Computed values

AsGePZn (I2₁2₁2₁, #24) by LDA -> ΔEf -0.2 eV/atom
As₂In₄PSb (Pmm2, #25) by PBE -> alloy formation enthalpy from the Pmm2 parent compounds In₄PSb₃ and In₄PAs₃ 5.845 meV/atom